Calculated properties

Crystal	Space group	experiment	Theory	ΔH_f [eV/atom]
Ca2TiVO6	P21/c, monoclinic	-	r2SCAN+U	-3.19
MgIn2GeN4	I-42m	-	r2SCAN	-0.38
h-tungsten(VI) oxide	P63/mcm, hexagonal	WO3 (yellow, P21/c): formation enthalpy -200.8 kcal/mol (298 K)	r2SCAN	-2.30
BiScO4	P2/c, monoclinic	-	r2SCAN	-2.14
Ag2Zn3F8	C2/m	-	r2SCAN	-2.10
InNb2O6	C2/m, monoclinic	-	r2SCAN	-2.51
V3Te4	C2/m, monoclinic	-	r2SCAN	-0.59
BaB2O4	R-3c	-	r2SCAN	-2.90
Bi2(SeO4)(TeO3)2	C2/c	-	r2SCAN	-1.12
WNiP2	P63/mmc, hexagonal	-	r2SCAN	-0.51
LiCoPO4	C2/c	-	r2SCAN+U	-2.28
Mg4P6N12Se	I-43m	-	r2SCAN	-1.01